LAK on r2SCAN geometries predicts that an In atom (neighbours O at 2.01, 2.02, 2.16 and 2.63 Å; nearest metal Ga at 2.81 Å; 2.08 Å from the defect) at an O vacancy (charge +1; the missing O was bonded to 2 In and 1 Ga; nearest metals Ga at 1.8 Å, In at 2.1 Å, Zn at 3.3 Å, In at 3.5 Å and In at 3.7 Å) in low-density a-InGaZnO4 model with ρ = 4.75 g·cm⁻³ (remark: a learned potential made the glass; this form is never the stable one in HSE06) has a spin-up minus spin-down s-electron count in the atomic PAW sphere of 0.042 electrons, an atomic p spin population (PAW sphere) of 0.061 electrons and a net spin of d character in the atom's projector augmented-wave sphere of 0.011 electrons.